Compound & Space group & System & Method & Remark & Result & experiment \\
\hline
Pd$_{15}$CuBeBi$_7$ & P1, #1 & - & r²SCAN & - & volume 18.2 Å³ per atom & - \\
Ti$_2$BN & Cmcm, #63 & (111) slab & r²SCAN & - & work function 3.60 eV & - \\
Co$_2$HfGe & Fm$\bar{3}$m, #225 & - & r²SCAN & - & volume 13.5 Å³ per atom & - \\
Cu$_2$Mg$_5$Zn$_{10}$Te$_{16}$ & I$\bar{4}$2m, #121 & - & r²SCAN & - & net moment 0.00 μB per atom & - \\
Hg$_2$GeTe$_3$Se & P$\bar{4}$, #81 & - & r²SCAN & - & energy of formation -0.17 eV per atom & - \\
Sr3Fe2O6 & R-3c & - & r2SCAN+U & - & calculated band gap 1.64 eV & - \\
thortveitite-type scandium pyrogermanate & - & - & r²SCAN & - & energy of formation -2.76 eV per atom & - \\
HgBe$_2$Te$_3$ & I$\bar{4}$m2, #119 & - & r2SCAN+rVV10 & - & density 6.37 g/cm³; cohesive energy 2.98 eV/atom & - \\
Co$_3$Ni$_4$Al$_4$Si$_{14}$ & R$\bar{3}$m, #166 & - & r²SCAN & - & density 4.29 g/cm³; energy above competing phases 54 meV/atom; cohesive energy 4.84 eV/atom; states at Fermi level 0.26 per eV per atom & - \\
MnFeB & Fmmm & (111) surface & r²SCAN & - & work function 3.77 eV & - \\
RbCu(OH)$_4$ & Amm2, #38 & - & HSE06 & - & calculated band gap 3.19 eV & - \\
luzonite-type In$_3$GaAs$_4$ & P$\bar{4}$3m, #215 & - & r2SCAN+rVV10 & - & net moment 0.00 μB per atom & - \\
Na$_4$TeO$_5$ & P$\bar{1}$, #2 & - & r²SCAN & - & net moment 0.00 μB per atom & - \\
Y$_{11}$MnGa$_{20}$O$_{48}$ & C2, #5 & - & r2SCANh & - & energy of formation -2.76 eV per atom & - \\
Zr$_6$Pd$_2$Ag & I4/mmm, #139 & (001) slab & r²SCAN & - & work function 4.11 eV & - \\
YNiSi$_2$ & Cmcm, #63 & - & r2SCAN+rVV10 & - & volume 16.0 Å³ per atom & - \\
Cu$_7$ZnTa$_7$TcN$_{16}$ & C2/m, #12 & - & r²SCAN & - & density 8.81 g/cm³; energy above competing phases 151 meV/atom; cohesive energy 5.82 eV/atom & - \\
Sc2HfTiIr4 & Pm & (001) surface & PET-MAD & - & adsorption energy of whole CO by a learned potential, which relaxed the structures -1.93 eV & - \\
thulium hafnate (Tm$_2$Hf$_2$O$_7$) & P1, #1 & (1$\bar{1}$0) slab & HSE06, as a correction to r2SCAN & a learned potential puts a cut that couldn't be used 0.25 J/m² lower; 4f levels left out & electron affinity by HSE06 0.54 eV; ionisation energy by HSE06 6.57 eV & - \\
Pd$_{30}$Rh$_6$Te$_{23}$ & P1, #1 & - & r²SCAN & - & Young's modulus 77 GPa & - \\
AgCuCdSiSe$_4$ & I$\bar{4}$, #82 & (001) slab & r²SCAN & - & surface energy 0.27 J/m² & - \\
YTaO4 & I41/amd & - & GW (G0W0@r2SCAN) & - & calculated band gap 6.73 eV & YTaO4 (phase not stated): optical gap = 5.1 eV (undoped, absorption and luminescence spectra) \\
lambda-tantalum pentoxide & - & helium in an interstitial position (He$_\text{i}$) & r²SCAN & - & change of the cell's net moment with one He atom added 0.00 μB & - \\
SnGeSi$_2$As$_4$ & C2/m, #12 & - & HSE06 & - & calculated least direct gap 0.20 eV; calculated band gap with spin-orbit coupling 0.19 eV & - \\
SbSiAs$_4$Te$_3$ & P$\bar{3}$, #147 & - & r²SCAN & - & energy of formation -0.08 eV per atom & - \\
As16 Ba15 Eu1 Sr8 & P1, no. 1 & - & r2SCANh & - & energy of formation -1.33 eV per atom & - \\
Ca$_3$HfSnO$_7$ & Cc, #9 & - & r²SCAN & - & shear modulus 75 GPa; Young's modulus 192 GPa & - \\
La$_4$Mg$_3$O$_9$ & Cmc2$_1$, #36 & strontium-for-lanthanum substitution (Sr$_\text{La}$) & r2SCAN, against HSE06's band edges & - & defect's acceptor level, above the valence-band top 0.85 eV; defect's deepest level, from the nearer band edge 0.85 eV & - \\
BaTi$_{10}$Tc$_8$Ge$_2$ & P4/nmm, #129 & - & r²SCAN & - & net moment 0.00 μB per atom & - \\
RbLi₆(BO₃)₂F & Pnma, no. 62 & - & DD-RSH-CAM with spin-orbit coupling & - & calculated excess of the least direct gap over the band gap by DD-RSH-CAM 0.13 eV & - \\
EuMg$_3$(BF$_4$)$_8$ & C2/m, #12 & - & r2SCAN+rVV10 & - & energy of formation -3.33 eV per atom & - \\
ThZr$_2$O$_6$ & C2/m, #12 & - & r²SCAN & - & density 6.40 g/cm³; energy above competing phases 72 meV/atom; cohesive energy 7.64 eV/atom & - \\